Simulation summary

fluorite PtAl2(110) with one adsorbed O atom per cell, 148 Å² surface cell; r2SCAN meta-GGA (remark: not checked against measurements); fraction of reflected electrons that keep their in-plane wavevector 0.78; fraction of electrons reflected into another band 0.28
unsupported 5-cation-layer (101) slab cleaved from ferroelectric o-HfO2 (Pca21), bulk polarization along c, pristine surfaces; r2SCAN+rVV10 (remark: not checked against measurements; it may have no barrier to the lower form; only metastable); spacing between cation layers 1 and 2 (counted from the polarization's positive face) 1.961 Å; spacing between cation layers 2 and 3 (counted from the polarization's positive face) 1.666 Å; spacing between cation layers 3 and 4 (counted from the polarization's positive face) 1.871 Å; spacing between cation layers 4 and 5 (counted from the polarization's positive face) 1.656 Å